Computed values

* tetragonal MgHfPt2Sb2 (space group I-42d, #122): r2SCAN elastic constant (C11) 185 GPa, elastic constant (C12) 94.1 GPa, elastic constant (C13) 91.6 GPa, elastic constant (C33) 186 GPa, elastic constant (C44) 66.6 GPa, elastic constant (C66) 61.7 GPa
* monoclinic C4H7LiO2 (space group P21/c, #14): r2SCAN+rVV10 elastic constant (C11) 22.7 GPa, elastic constant (C12) 9.4 GPa, elastic constant (C13) 10.7 GPa, elastic constant (C22) 28.9 GPa, elastic constant (C23) 10.3 GPa, elastic constant (C33) 15.7 GPa
* tetragonal MgRh4Ge6 (space group I-42m, #121): r2SCAN elastic constant (C11) 249 GPa, elastic constant (C12) 88.7 GPa, elastic constant (C13) 90.1 GPa, elastic constant (C33) 261 GPa, elastic constant (C44) 71.9 GPa, elastic constant (C66) 43.9 GPa
* tetragonal CaNi12 (space group I4/mmm, #139): r2SCAN elastic constant (C11) 298 GPa, elastic constant (C12) 70.3 GPa, elastic constant (C13) 109 GPa, elastic constant (C33) 302 GPa, elastic constant (C44) 70.9 GPa, elastic constant (C66) 58.4 GPa